Relaxed structures from a DFT study of Ni on Ga's site at the Ga core of the 90° Shockley partial in GaAs (F-43m)

They can include metastable forms and reference structures, such as a clean host or a free molecule. Learned potentials proposed many of the starting structures, and made any amorphous part.

The defect in the dipole's cell (As288Ga287Ni, charge +3), relaxed in r2SCAN:
576
Lattice="19.6274 -19.6999 0.0151 21.968 19.6999 -0.0305 0 0 16.0337" pbc="T T T"
As 20.451 -16.82 0.011
Ga 22.729 -15.973 0.016
As 15.682 -13.54 0.016
As 22.622 -13.522 0.011
Ga 17.999 -12.712 0.016
As 10.983 -10.27 0.029
As 17.969 -10.253 0.011
As 24.875 -10.211 0.002
Ga 13.316 -9.439 0.005
Ga 20.285 -9.43 0.008
As 20.322 -6.971 0.004
As 27.201 -6.965 0.002
Ga 15.704 -6.158 0
Ga 29.509 -6.185 0.021
Ga 8.677 -6.063 0.027
Ga 22.637 -6.141 0.001
As 36.247 -3.794 -0.01
As 22.755 -3.682 -0.005
As 29.568 -3.73 0.013
As 8.7 -3.555 0.034
Ga 3.864 -2.862 0.021
As 3.583 -0.396 0.044
Ga 1.184 0.43 0.001
As 35.452 2.82 0.006
As 21.11 2.872 -0.011
As 7.563 3.068 0.019
Ga 16.534 3.681 -0.01
Ga 23.452 3.716 -0.01
Ga 37.764 3.704 -0.008
As 16.655 6.131 0.001
As 30.595 6.098 0.033
As 23.573 6.172 -0.003
Ga 32.935 6.94 0.005
Ga 18.964 6.964 -0.004
Ga 25.91 6.988 0.003
As 12.133 9.426 -0.005
As 19.011 9.417 0.002
As 25.965 9.457 0.001
Ga 14.433 10.213 0.028
Ga 21.315 10.258 -0.005
Ga 28.297 10.284 0.015
As 21.298 12.718 -0.008
As 28.312 12.77 0.002
Ga 16.701 13.465 -0.008
Ga 23.605 13.547 -0.009
As 23.52 16.009 -0.018
Ga 18.871 16.796 -0.018
Ga 7.71 0.682 0.113
Ga 30.578 3.613 0.086
As 14.414 12.649 0.07
Ga 31.883 -3.011 0.218
As 32.441 -0.623 0.73
As 34.739 -0.619 1.742
As 12.293 -3.655 1.945
As 28.779 -0.469 1.947
Ga 24.3 0.433 1.927
Ga 11 0.647 1.851
As 16.996 -16.821 2.013
Ga 19.295 -15.982 2.018
As 19.172 -13.532 2.017
As 26.023 -13.434 2.015
Ga 14.471 -12.76 2.022
Ga 21.47 -12.702 2.017
As 14.468 -10.278 2.017
As 21.437 -10.25 2.011
As 28.301 -10.221 1.996
Ga 30.615 -9.486 2.006
Ga 9.816 -9.416 2.034
Ga 16.8 -9.445 2.018
Ga 23.733 -9.413 2.01
As 30.611 -7.064 2.01
As 16.842 -6.975 2.017
As 23.765 -6.964 2.005
As 9.843 -6.918 2.03
Ga 19.177 -6.155 2.01
Ga 26.07 -6.155 2.003
Ga 12.197 -6.129 1.982
As 5.089 -3.651 2.028
As 19.296 -3.694 2.007
As 26.161 -3.701 1.997
Ga 35.12 -3.037 2.009
Ga 14.679 -2.86 1.992
Ga 21.633 -2.856 1.996
Ga 28.469 -2.924 2.013
Ga 7.424 -2.799 2.04
As 14.999 -0.411 1.95
As 21.936 -0.407 1.972
Ga 17.355 0.412 1.967
Ga 39.316 0.431 1.964
As 4.225 2.892 2.018
As 17.655 2.856 1.987
As 24.611 2.877 1.983
As 10.849 3.041 1.985
Ga 34.156 3.563 2.011
Ga 19.979 3.697 1.987
Ga 26.992 3.67 1.996
Ga 6.431 3.85 2.037
Ga 13.18 3.766 1.988
As 20.104 6.15 1.997
As 27.076 6.139 2.001
As 34.1 6.062 2
As 13.238 6.198 1.998
Ga 29.428 6.934 2.042
Ga 15.548 6.968 2.005
Ga 22.421 6.989 1.998
Ga 8.684 7.057 1.964
As 15.574 9.406 2.024
As 22.474 9.448 2
As 29.462 9.424 2.019
Ga 17.868 10.234 2.006
Ga 24.794 10.276 2.001
As 17.844 12.683 2.006
As 24.788 12.742 1.996
Ga 20.132 13.523 1.996
Ga 27.111 13.576 2.002
As 20.035 15.978 1.984
Ga 22.318 16.817 1.981
As 22.026 19.278 1.968
Ga 32.9 -6.295 2.117
Ga 4.695 0.462 2.072
As 31.703 2.77 2.139
As 32.865 -3.866 2.243
As 7.163 -0.318 2.229
Ga 31.029 0.397 2.452
As 11.718 -0.435 3.868
As 38.115 -0.43 3.91
Ga 27.628 0.408 3.902
Ga 35.718 0.412 3.878
As 20.439 -16.824 4.026
Ga 22.713 -15.976 4.043
As 15.678 -13.55 4.021
As 22.611 -13.529 4.025
Ga 17.998 -12.721 4.02
Ga 24.884 -12.673 4.037
As 10.982 -10.28 4.033
As 17.971 -10.262 4.018
As 24.856 -10.239 4.02
Ga 13.31 -9.428 4.021
Ga 20.286 -9.435 4.016
Ga 27.152 -9.447 4.006
As 20.324 -6.978 4.011
As 27.158 -7.02 4.007
As 13.341 -6.943 4.013
Ga 29.471 -6.32 4.013
Ga 15.688 -6.135 4.021
Ga 22.636 -6.143 4.008
Ga 8.674 -6.048 4.037
As 29.464 -3.909 4.001
As 36.258 -3.766 4.031
As 15.789 -3.662 4.03
As 22.749 -3.688 4.001
As 8.691 -3.531 4.046
Ga 3.826 -2.879 4.019
Ga 11.148 -2.856 3.961
Ga 18.158 -2.86 4.012
Ga 25.066 -2.865 3.998
As 3.508 -0.417 4.022
As 18.425 -0.409 4.011
As 25.32 -0.413 3.97
Ga 1.166 0.429 3.994
Ga 14.028 0.435 4.01
Ga 20.803 0.425 3.988
As 28.132 2.829 4.024
As 14.26 2.883 3.98
As 21.109 2.871 3.99
As 35.424 2.851 3.997
As 7.533 3.042 4.03
Ga 16.567 3.698 3.995
Ga 23.455 3.704 3.988
Ga 37.762 3.692 3.981
Ga 9.778 3.915 4.021
As 16.666 6.145 4.009
As 23.575 6.163 3.997
As 9.819 6.315 3.976
Ga 32.936 6.926 4.013
Ga 12.131 7.034 4
Ga 18.972 6.967 4.002
Ga 25.911 6.982 4.001
As 19.012 9.417 4.006
As 12.132 9.457 4.007
As 25.964 9.452 4.002
Ga 14.444 10.202 4.036
Ga 21.313 10.254 4.004
Ga 28.297 10.283 4.014
As 21.29 12.71 4
As 28.31 12.77 4.006
Ga 16.703 13.484 4.018
Ga 23.593 13.534 3.997
As 23.493 15.992 3.987
Ga 18.875 16.817 3.98
Ga 30.561 3.604 4.134
As 30.588 6.09 4.075
As 14.434 12.629 4.078
Ga 31.675 -3.037 4.245
Ga 8.082 0.68 4.366
As 31.151 -0.635 4.772
Ga 10.292 0.675 5.452
As 28.843 -0.616 5.759
As 34.798 -0.482 5.926
Ga 39.279 0.417 5.93
As 10.919 2.99 5.938
As 16.966 -16.831 6.022
Ga 19.271 -15.996 6.03
As 19.16 -13.543 6.028
As 26.029 -13.468 6.045
Ga 14.509 -12.72 6.029
Ga 21.459 -12.712 6.031
As 14.488 -10.252 6.023
As 21.429 -10.259 6.023
As 28.3 -10.213 6.016
Ga 30.612 -9.466 6.03
Ga 9.814 -9.425 6.037
Ga 16.815 -9.434 6.021
Ga 23.724 -9.42 6.023
As 16.855 -6.971 6.015
As 23.754 -6.976 6.016
As 30.611 -7.04 6.038
As 9.831 -6.93 6.038
Ga 19.185 -6.151 6.014
Ga 26.059 -6.185 6.014
Ga 12.177 -6.104 6.027
As 5.016 -3.709 6.025
As 19.305 -3.692 6.008
As 26.125 -3.742 6.009
As 12.233 -3.613 6.034
Ga 28.428 -3.02 5.986
Ga 21.639 -2.855 6.006
Ga 35.098 -2.945 6.019
Ga 7.317 -2.837 6.032
Ga 14.634 -2.824 6.048
As 21.915 -0.405 6
Ga 17.309 0.423 6.044
Ga 24.256 0.444 5.989
As 4.218 2.888 6.033
As 17.664 2.863 6.004
As 24.586 2.885 6.003
Ga 19.991 3.695 6
Ga 26.953 3.695 5.999
Ga 34.238 3.679 6.041
Ga 13.203 3.77 5.973
As 20.106 6.149 6.006
As 34.154 6.14 6.015
As 13.249 6.2 5.994
As 27.06 6.155 6.014
Ga 15.554 6.978 6.016
Ga 22.423 6.978 6.003
Ga 8.68 7.065 5.995
As 15.578 9.413 6.039
As 22.466 9.435 6.007
As 29.451 9.435 6.027
Ga 17.876 10.228 6.011
Ga 24.783 10.252 6.007
As 17.854 12.672 6.011
As 24.76 12.713 6.003
Ga 20.134 13.531 6.003
Ga 27.075 13.532 6.004
As 20.031 15.989 5.99
Ga 22.315 16.824 5.991
As 22.018 19.285 5.967
Ga 32.91 -6.282 6.092
As 6.779 -0.415 6.117
As 14.903 -0.362 6.14
Ga 4.494 0.435 6.079
Ga 6.457 3.799 6.051
Ga 29.409 6.958 6.051
As 32.881 -3.85 6.172
As 31.906 2.819 6.153
Ga 32.563 0.44 6.458
As 10.25 -0.401 7.692
Ga 10.846 -2.821 7.946
As 25.478 -0.41 7.926
Ga 27.881 0.422 7.892
Ga 35.953 0.385 7.885
Ga 9.841 3.836 7.942
As 20.432 -16.825 8.038
Ga 22.709 -15.979 8.042
As 15.682 -13.546 8.035
As 22.617 -13.526 8.036
Ga 17.999 -12.718 8.034
Ga 24.89 -12.654 8.036
As 10.98 -10.273 8.044
As 17.972 -10.259 8.026
As 24.874 -10.214 8.027
Ga 13.311 -9.437 8.03
Ga 20.286 -9.431 8.025
Ga 27.174 -9.403 8.021
As 13.352 -6.956 8.017
As 20.327 -6.973 8.018
As 27.202 -6.963 8.022
Ga 15.699 -6.156 8.021
Ga 29.512 -6.188 8.036
Ga 8.605 -6.141 8.04
Ga 22.639 -6.137 8.018
As 36.25 -3.791 8.008
As 8.527 -3.671 8.04
As 15.813 -3.692 8.015
As 22.76 -3.68 8.009
As 29.57 -3.732 8.029
Ga 3.825 -2.873 8.039
Ga 18.173 -2.874 8.016
Ga 25.079 -2.852 8.007
As 18.454 -0.423 8.021
As 38.26 -0.437 7.973
Ga 1.13 0.422 8.049
Ga 20.799 0.427 8.003
As 35.45 2.817 8.025
As 7.622 2.899 8.005
As 21.104 2.872 8.012
As 28.168 2.858 7.981
As 14.293 3.015 8.011
Ga 16.613 3.742 8.01
Ga 23.447 3.71 8.009
Ga 37.761 3.699 8.012
As 30.593 6.096 8.049
As 16.687 6.179 8.02
As 23.564 6.163 8.014
As 9.828 6.254 7.979
Ga 32.935 6.937 8.02
Ga 12.13 7.013 7.998
Ga 18.989 6.988 8.013
Ga 25.9 6.971 8.02
As 12.135 9.435 8.007
As 19.019 9.435 8.02
As 25.944 9.433 8.018
Ga 14.436 10.22 8.044
Ga 28.272 10.246 8.032
Ga 21.32 10.262 8.012
As 21.291 12.718 8.01
As 28.256 12.716 8.016
Ga 16.704 13.469 8.009
Ga 23.594 13.538 8.008
As 23.492 15.996 8.001
Ga 18.875 16.798 8.001
As 3.483 -0.417 8.112
Ga 7.922 0.432 8.089
Ga 30.578 3.611 8.102
As 14.416 12.656 8.087
Ga 31.886 -3.012 8.234
Ga 13.878 0.629 8.19
As 32.445 -0.623 8.745
Ga 11.443 0.668 9.494
As 34.742 -0.62 9.761
As 12.215 -3.569 9.924
Ga 24.309 0.434 9.941
As 10.942 3.019 9.938
As 16.99 -16.823 10.037
Ga 19.287 -15.984 10.041
As 19.169 -13.534 10.037
As 26.042 -13.49 10.019
Ga 14.469 -12.765 10.038
Ga 21.466 -12.702 10.034
As 14.47 -10.284 10.031
As 21.437 -10.25 10.028
As 28.303 -10.231 10.016
Ga 16.802 -9.453 10.03
Ga 30.615 -9.488 10.023
Ga 23.732 -9.408 10.027
As 30.612 -7.066 10.027
As 16.85 -6.986 10.024
As 23.767 -6.961 10.022
As 9.831 -6.926 10.037
Ga 19.181 -6.161 10.022
Ga 26.072 -6.153 10.022
Ga 12.17 -6.075 9.99
As 5.048 -3.676 10.046
As 19.308 -3.701 10.017
As 26.163 -3.7 10.014
Ga 35.121 -3.038 10.028
Ga 21.641 -2.856 10.01
Ga 28.472 -2.925 10.028
Ga 14.64 -2.849 9.994
As 28.78 -0.469 9.961
As 21.949 -0.407 9.983
Ga 17.37 0.424 10.033
Ga 39.306 0.428 10.003
As 4.245 2.883 10.023
As 17.66 2.867 10.024
As 24.611 2.878 10.002
Ga 34.155 3.561 10.029
Ga 19.984 3.699 10.018
Ga 26.992 3.669 10.014
Ga 6.488 3.772 9.976
Ga 13.2 3.859 10.01
As 27.074 6.137 10.019
As 34.098 6.061 10.017
As 20.105 6.152 10.02
As 13.261 6.267 10.021
Ga 8.69 7.045 9.981
Ga 15.571 7 10.027
Ga 22.42 6.987 10.019
As 15.585 9.431 10.043
As 22.468 9.444 10.019
As 29.458 9.418 10.036
Ga 17.878 10.248 10.026
Ga 24.786 10.266 10.021
As 17.847 12.693 10.026
As 24.772 12.73 10.016
Ga 20.135 13.527 10.018
Ga 27.091 13.556 10.022
As 20.034 15.98 10.008
Ga 22.317 16.817 10.009
As 22.01 19.275 10.025
Ga 9.815 -9.421 10.051
Ga 32.901 -6.295 10.135
Ga 7.366 -2.819 10.081
As 15.007 -0.406 10.088
Ga 4.676 0.446 10.093
Ga 29.427 6.93 10.061
As 7.089 -0.351 10.225
As 31.702 2.77 10.156
As 32.866 -3.866 10.261
Ga 31.03 0.396 10.467
As 11.401 -0.275 11.796
As 38.102 -0.432 11.94
Ga 27.632 0.408 11.917
Ga 35.709 0.412 11.9
As 20.452 -16.821 12.042
Ga 22.73 -15.975 12.034
As 15.677 -13.552 12.039
As 22.616 -13.529 12.037
Ga 17.995 -12.721 12.037
Ga 24.894 -12.683 12.021
As 17.971 -10.264 12.033
As 24.86 -10.246 12.026
Ga 27.155 -9.451 12.022
Ga 13.306 -9.423 12.025
Ga 20.285 -9.437 12.031
As 20.326 -6.98 12.026
As 27.159 -7.023 12.025
As 13.339 -6.935 12
Ga 29.471 -6.322 12.031
Ga 8.674 -6.065 12.048
Ga 15.693 -6.149 12.021
Ga 22.637 -6.142 12.024
As 29.463 -3.909 12.018
As 15.797 -3.684 12.005
As 22.753 -3.688 12.016
As 8.693 -3.559 12.046
Ga 18.166 -2.872 12.013
Ga 25.069 -2.864 12.014
Ga 11.106 -2.758 11.969
As 18.481 -0.424 12.029
As 25.325 -0.412 11.986
Ga 1.184 0.432 12.039
Ga 20.84 0.426 12.005
As 28.134 2.83 12.041
As 14.218 2.893 12.004
As 21.115 2.873 12.017
As 35.421 2.851 12.017
As 7.611 3.023 12
Ga 16.538 3.692 12.024
Ga 23.459 3.706 12.01
Ga 37.759 3.692 12.002
Ga 9.866 3.865 11.995
As 16.658 6.141 12.031
As 23.576 6.165 12.018
As 9.844 6.28 11.979
Ga 32.935 6.927 12.031
Ga 12.134 7.049 12.028
Ga 18.967 6.965 12.023
Ga 25.912 6.982 12.02
As 19.012 9.416 12.026
As 12.132 9.467 12.031
As 25.963 9.452 12.021
Ga 21.314 10.255 12.025
Ga 28.296 10.281 12.032
As 21.293 12.712 12.022
As 28.308 12.766 12.021
Ga 16.703 13.484 12.039
Ga 23.598 13.537 12.021
As 23.504 15.995 12.015
Ga 18.874 16.816 12.004
As 10.98 -10.278 12.05
As 36.256 -3.767 12.052
Ga 3.842 -2.879 12.052
As 3.541 -0.417 12.069
Ga 13.828 0.457 12.066
As 30.588 6.091 12.094
Ga 14.446 10.205 12.058
As 14.434 12.631 12.099
Ga 8.294 0.681 12.165
Ga 30.561 3.605 12.152
Ga 31.674 -3.038 12.263
As 31.15 -0.635 12.789
Ni 10.294 0.542 13.655
As 28.842 -0.616 13.777
As 34.789 -0.483 13.946
As 10.83 2.826 13.944
As 16.973 -16.827 14.039
Ga 19.28 -15.992 14.042
As 19.161 -13.539 14.044
As 26.042 -13.452 14.033
Ga 14.507 -12.717 14.043
Ga 21.461 -12.71 14.041
As 21.429 -10.258 14.038
As 14.486 -10.249 14.03
As 28.308 -10.224 14.028
Ga 16.814 -9.435 14.035
Ga 23.725 -9.424 14.03
As 16.854 -6.974 14.025
As 23.753 -6.978 14.03
Ga 19.185 -6.155 14.027
Ga 26.057 -6.185 14.029
Ga 12.191 -6.104 14.015
As 19.307 -3.698 14.018
As 26.124 -3.742 14.027
As 12.264 -3.62 13.988
Ga 28.426 -3.02 14.003
Ga 14.657 -2.864 14.019
Ga 21.642 -2.858 14.021
Ga 35.094 -2.945 14.038
As 14.963 -0.413 14.036
As 21.937 -0.409 14.019
Ga 17.34 0.416 14.024
Ga 24.27 0.444 14.007
Ga 39.277 0.421 13.952
As 4.25 2.902 14.027
As 17.649 2.858 14.022
As 24.593 2.887 14.022
Ga 13.097 3.711 13.998
Ga 19.98 3.695 14.021
Ga 26.959 3.698 14.018
Ga 6.479 3.823 13.999
As 20.104 6.149 14.025
As 34.153 6.142 14.033
As 13.219 6.157 14.017
As 27.065 6.159 14.032
Ga 15.527 6.949 14.036
Ga 8.703 7.049 13.994
Ga 22.424 6.984 14.023
As 22.474 9.443 14.026
As 29.457 9.444 14.044
Ga 17.866 10.216 14.03
Ga 24.795 10.268 14.027
As 17.851 12.663 14.03
As 24.786 12.734 14.023
Ga 20.132 13.527 14.022
Ga 27.109 13.561 14.027
As 20.035 15.987 14.011
Ga 22.321 16.824 14.013
As 22.019 19.284 13.991
Ga 30.614 -9.463 14.053
Ga 9.819 -9.417 14.057
As 30.61 -7.038 14.059
As 9.845 -6.92 14.051
Ga 32.908 -6.283 14.112
As 5.084 -3.668 14.051
Ga 7.427 -2.848 14.068
As 7.104 -0.37 14.081
Ga 4.649 0.47 14.051
Ga 34.236 3.68 14.059
Ga 29.412 6.964 14.071
As 15.568 9.392 14.059
As 32.878 -3.851 14.191
As 31.905 2.82 14.171
Ga 32.557 0.441 14.477
As 11.298 -0.279 15.702
As 25.478 -0.411 15.949
Ga 27.881 0.422 15.912
Ga 35.947 0.387 15.9
Ga 9.862 3.824 15.93
Ga 24.892 -12.649 16.036
Ga 27.176 -9.406 16.029
As 13.358 -6.964 16.016
As 15.819 -3.697 16.02
Ga 18.177 -2.878 16.024
Ga 25.076 -2.852 16.025
Ga 11.109 -2.754 15.996
As 18.472 -0.429 16.012
As 38.251 -0.44 15.985
Ga 20.809 0.426 16.011
Ga 13.803 0.45 15.997
As 14.203 2.883 16.005
As 28.17 2.858 15.999
As 9.825 6.247 15.999
Ga 12.127 7.002 16.017
